[DFT (PBEsol)] Li3PTe2S2 (space group #7): average first-shell bond length around the Li site = 2.639 Å